First-principles data

Crystal & System & Functional & Remark & z_max(molecules) − z_max(uncoated surface), excluding H atoms [Å] \\
\hline
α-quartz SiO2(10-10) with 7.6 vicinal silanols per nm² & ordered monolayer of the aminosilane C10H17NSi (O-H* + R-SiMe2(NMe2) → O-SiMe2R* + HNMe2, R = phenyl), 2-molecule cell, 2.55 molecules/nm² & rev-vdW-DF2 & this kind of calculation missed its lab check & 5.1 \\
Pt(111) (clean surface) & ordered monolayer of C6H6O (R-OH → RO* + ½ H2, R = phenyl), 2-molecule cell, 5 molecules/nm² & rev-vdW-DF2 & this kind of calculation missed its lab check & 5.2 \\
uncoated beta-Mo2N(001) & ordered monolayer of the thiol C8H18S (R-SH → RS* + ½ H2, R = octyl), 1-molecule cell, 5.54 molecules/nm² & rev-vdW-DF2 & this kind of calculation missed its lab check; r2SCAN+rVV10's magnetism here may be an artefact & 11.2 \\
bare m-ZrO2(-111) surface & ordered monolayer of the thiol C11H25NS (R-SH → RS* + H*, R = 11-aminoundecyl, H* on a surface anion), 2-molecule cell, 4.51 molecules/nm² & rev-vdW-DF2 & this kind of calculation missed its lab check; protons moved, so the layer isn't quite the equation's product & 13.0 \\